Crystal	Space group	System	Theory	Remark	Result
tetragonal Ru2CuNiAl4	P4mm, no. 99	-	MACE-MPA-0 (machine-learned potential)	without LO-TO splitting	maximum zone-center phonon frequency (no LO-TO splitting) 344 cm-1
rhombohedral Nb3TaC3	R3m, no. 160	-	r2SCAN	-	crystal density 9.437 g/cc; nearest-neighbor distance averaged over all atoms 2.195 Å; a 3.139 Å; unit-cell edge length c 30.66 Å; average of the 3 shortest interatomic distances from the Ta site 2.163 Å
orthorhombic C2Br3N	Cmc21, no. 36	at 3 GPa	HSE06+D3	-	atomic volume 20.6 Å3/atom
orthorhombic ordered Mg0.6Zn0.4Se0.4Te0.6	Imm2, no. 44	-	DD-r2SCANH	-	computed E_g 3.12 eV